Simulation summary

La3VSi6O18 (space group P1); DFT (r2SCAN) (remark: the magnetic order is undecided); net magnetization 0.07 μB per atom
orthorhombic SiTaTi (space group Fddd); DFT (r2SCAN); formation energy from the elements -0.68 eV per atom
AlCMo₂ MAX phase (space group P6₃/mmc); DFT-PBEsol; atomic volume 13.0 Å^3/atom
monoclinic Cu₂HgSe₂SiTe₂ (space group C2); hybrid DFT (HSE06); atomic volume 25.4 Å^3/atom
rhombohedral Co₃Fe₃Si₂ (space group R3m); r²SCAN+rVV10; G-modulus 129 GPa; Young's modulus 329 GPa
tetragonal IrPt₂Ti (space group P4/mmm); DFT (r2SCAN); formation energy from the elements -0.86 eV per atom
tetragonal Ag₂BeGeSe₄(211) slab (space group I4̄2m); r²SCAN+rVV10; surface energy σ 0.50 J m⁻²
tetragonal CuHfSi₂ (space group P4/nmm); DFT (r2SCAN); ρ 8.22 g cm⁻³; energy above the lowest-energy combination of other phases 8 meV atom⁻¹; cohesive energy of the solid 5.37 eV per atom; density of states at the Fermi level 0.34 per eV per atom
cubic PaTc₂Ti(311) slab (space group Fm3̄m); DFT (r2SCAN); surface energy σ 1.79 J m⁻²
K2AgTaS4 (space group Fddd); r²SCAN+rVV10; ρ 3.81 g cm⁻³; energy above the lowest-energy combination of other phases -4 meV atom⁻¹; cohesive energy of the solid 4.37 eV per atom
orthorhombic Bi₃Br₂NaO₄ (space group Cmcm); hybrid DFT (HSE06); calculated direct band gap 3.48 eV; bandgap calculated with spin–orbit coupling (SOC) 3.03 eV
orthorhombic GeO₈Sn₃ (space group Immm), gallium substitutional on tin; r²SCAN, against HSE06's band edges; ionization energy of the deepest defect level, measured from the nearer band edge 0.93 eV; EA − EV of the dopant 0.93 eV
monoclinic CGe₂₃O₄₈ (space group C2), compare: mixture; PBEsol against the same mixture relaxed again; ΔE vs. competing-phase mixture (PBEsol) 103 meV atom⁻¹
rhombohedral BaHf₄Se₈ (space group R3̄m); DFT (r2SCAN); G-modulus 23 GPa; Young's modulus 57 GPa
tetragonal Al₂SiTe (space group I4̄2d), neutral aluminum vacancy defect; DFT (r2SCAN); total magnetic moment difference (cell with one vacancy minus perfect cell) 1 μ_B
cubic C₃Sc₄ (space group I4̄3d); DFT (r2SCAN); calculated direct band gap 0.58 eV